Computed values

With ωB97M-V/SMD//B3LYP-D4 with no outer waters, we obtain for the aqueous conversion of [VO(C6H5O7)(OH)(H2O)]⁻ (distorted octahedral, singlet, ligand bound by 1 alcohol O and 2 carboxyl O, protonated at carboxyl O) to [VO2(C6H6O7)(H2O)]⁻ (trigonal bipyramidal, singlet, ligand bound by 1 alcohol O and 1 carboxyl O, protonated at carboxyl O ×2) (balanced by liquid water; ligand, in any protonation state: citrate) (remark: not checked against measurements) a standard-state Gibbs free energy change (25 °C) of -2.3 kJ mol⁻¹.